| Compound | Case | Method | Remark | Core-level Ru 3d5/2 binding-energy shift (relative to Ru bonded to 10 C in gaseous Ru(C6H6)(chd), after adding the adsorbate-free surface's work function) [eV] |
|---|---|---|---|---|
| bare (110) face of RuAl | Ru atom (bonded to 6 C, and to Al of the surface) of intact adsorbed (benzene)(1,3-cyclohexadiene)ruthenium, surface concentration Γ = 1.00 nm⁻² | RPBE ΔSCF on r2SCAN+rVV10 geometries | not checked against measurements; partly dissociated, with a bond stretched by over 18%; at best metastable, as a reacted form is lower; less sure for a transition metal in a compound | -0.65 |